[DD-r2SCAN + one-dimensional multiphonon theory with HSE06 coupling] beta-Si3N4 [P63/m], defect pair of carbon substituting for silicon and interstitial hydrogen, μ_tot(q = -2) = 1 μB, μ_tot(q = -3) = 0 μB, q = -3 in a metastable atomic configuration (remark: it has rearranged away from the named sites; one charge is never the lowest (negative U); the repulsion is overstated; such values missed their lab check badly, and real capture can be far faster): direct non-radiative multiphonon capture cross-section for electrons at 300 K, defect initially in charge state -2 = 2.2e-19 cm²
[r2SCAN + one-dimensional multiphonon theory with HSE06 coupling] monoclinic HfO2 [P21/c], defect pair of lanthanum substituting for hafnium and an oxygen-site vacancy, 3-fold Hf-coordinated O site, mean distance 2.08 Å, total magnetic moment 0 μB for q = -1 and 1 μB for q = -2 (remark: one charge would lose its carrier to a band; such values missed their lab check badly, and real capture can be far faster): direct non-radiative multiphonon capture cross-section for electrons at 300 K, defect initially in charge state -1 = 5.8e-20 cm²
[HSE06 + one-dimensional multiphonon theory] wurtzite GaN [P63mc], rhenium substituting for gallium, spin magnetic moments of 1 and 0 μB in charge states +1 and 0, respectively (remark: other routes probably dominate; such values missed their lab check badly, and real capture can be far faster): direct non-radiative multiphonon capture cross-section for electrons at 300 K, defect initially in charge state +1 = 9.4e-19 cm², direct non-radiative multiphonon capture cross-section for electrons at 150 K, defect initially in charge state +1 = 2.1e-18 cm², direct non-radiative multiphonon capture cross-section for electrons at 450 K, defect initially in charge state +1 = 5.7e-19 cm², direct multiphonon electron capture coefficient at 300 K for the defect in charge state +1 = 2.5e-11 cm³/s, E_a of the electron capture cross section around 300 K, defect initially in charge state +1 = -0.03 eV
[HISS + one-dimensional multiphonon theory with HSE06 coupling] 4H-SiC, osmium substituting for silicon, quasi-cubic (k) Si site, total magnetic moment 1 μB for q = +1 and 0 μB for q = 0, metastable configuration for q = 0 (remark: from an extrapolated curve; other routes probably dominate; such values missed their lab check badly, and real capture can be far faster): direct multiphonon hole capture cross-section at 300 K, charge state 0 = 2.2e-21 cm²
[r2SCAN + one-dimensional multiphonon theory with HSE06 coupling] diamond cubic Si, platinum at a substitutional site, spin magnetic moments of 0 and 1 μB in charge states +2 and +1, respectively (remark: one charge would lose its carrier to a band; from an extrapolated curve; such values missed their lab check badly, and real capture can be far faster): direct multiphonon hole capture cross-section at 300 K, charge state +1 = 2.3e-17 cm²
[r2SCAN + one-dimensional multiphonon theory with HSE06 coupling] InGaZnO4 [P2/m], Si on Ga's site next to a vacancy of O, with its cations ordered, on the O site with 1 Ga + 3 In neighbours at a mean 2.15 Å, net spin 1 μB at charge +2 and 0 μB at charge +1, in a metastable form at charge +1 (remark: one charge is never the lowest (negative U); the pair isn't bound at some charges; near or past the s-wave limit, so it only shows fast capture; such values missed their lab check badly, and real capture can be far faster): direct non-radiative multiphonon capture cross-section for electrons at 300 K, defect initially in charge state +2 = 1.9e-13 cm²
[r2SCAN + one-dimensional multiphonon theory with HSE06 coupling] beta-Ga2O3 [C2/m], platinum substituting for gallium, 6-fold O-coordinated Ga site, mean distance 2.00 Å, total magnetic moment 1 μB for q = 0 and 0 μB for q = -1 (remark: one charge would lose its carrier to a band; the host also self-traps holes; other routes probably dominate; such values missed their lab check badly, and real capture can be far faster): direct multiphonon hole capture cross-section at 300 K, charge state -1 = 1.1e-22 cm²